## monoclinic Al₄B₄N₇As (Pm), carbon substituting for nitrogen (site 2 of 7), 3.57% C substitution
DFT (LDA) results
remark: doubtful: the k-mesh, or the interpolation on it, may be too coarse
density of states within about 0.4 eV of the Fermi level: 0.018 states/eV per atom

## cubic CsBa₃ (Fm3̄m)
DFT-PBE results
density of states within about 0.4 eV of the Fermi level: 1.214 states/eV per atom
shear modulus (Hill average): 12.21 GPa
Young's modulus (Hill average): 29.44 GPa
energy of mixing from Ba and Cs in the Im-3m structure: 151.4 meV/atom
Poisson's ratio (Hill average): 0.205

## trigonal Hf₂TiCN₂ (P3m1), germanium substituting for carbon, 1 out of 4
r²SCAN+rVV10 results
density of states within about 0.4 eV of the Fermi level: 0.286 states/eV per atom

## cubic KBi₂ (Fd3̄m), neutral potassium antisite on the bismuth site, periodic cell with 24 atoms
revPBE results
remark: doubtful: the k-mesh, or the interpolation on it, may be too coarse
density of states within about 0.4 eV of the Fermi level: 0.312 states/eV per atom

## Ti2CuAl3 (Cm), Zn substituting for Al (next to 4 Al, 2 Cu and 6 Ti), 16.7% Zn
DFT (LDA) results
density of states within about 0.4 eV of the Fermi level: 0.787 states/eV per atom

## delta′-NbN (P63/mmc), P substituting for N, 1 in 18
vdW-DF-C09 results
density of states within about 0.4 eV of the Fermi level: 0.237 states/eV per atom

## monoclinic WGeSi (Cm), neutral vacant silicon site (next to 5 Ge and 5 W), periodic cell with 36 atoms
DFT (r2SCAN) results
density of states within about 0.4 eV of the Fermi level: 0.296 states/eV per atom

## Mo6PtAl (Pm-3)
DFT-PBE results
density of states within about 0.4 eV of the Fermi level: 0.661 states/eV per atom

## Cu3Au-type HfRh₃, neutral hafnium antisite on the rhodium site, periodic cell with 32 atoms
optB86b-vdW results
density of states within about 0.4 eV of the Fermi level: 0.840 states/eV per atom

## cubic Ta₅AuS (F4̄3m)
DFT-PBE results
density of states within about 0.4 eV of the Fermi level: 0.578 states/eV per atom

## AlB2-type TiB₂ (P6/mmm)
WC results
density of states within about 0.4 eV of the Fermi level: 0.134 states/eV per atom

## rhombohedral RuAl (R3̄m), neutral ruthenium antisite on the aluminum site, (111)-oriented, in-plane biaxial strain of -1.5%, supercell size 32 atoms
DFT-PBE results
density of states within about 0.4 eV of the Fermi level: 0.792 states/eV per atom